At the PBEsol on r2SCAN geometries level, one impact of a neutral 25 eV Kr atom on clean W(110) (0° off normal, aimed 0.1 Å from the uppermost W, initial line of flight 0.10 Å from top W and 1.48 Å from W at depth 2.1 Å, T_sub = 0 K, at the time step with the largest force on the projectile) (remark: not checked against measurements; one trajectory, not a mean) shows a potential energy referenced to the undisturbed surface and a distant projectile of 17.68 eV.